Simulation summary

According to r²SCAN+D3(BJ), monoclinic Ti3Se2S4 (C2/m) (external pressure of 2 GPa) has a distance from selenium to the furthest atom in its first coordination sphere of 2.535 Å and a relative volume variation of -4.991 %.
Experiment gives GeSe (orthorhombic distorted rocksalt, Pnma) a band gap of 1.1 eV. According to DFT-HSE06, GeSe (Pmn21) has a calculated bandgap of 1.06 eV.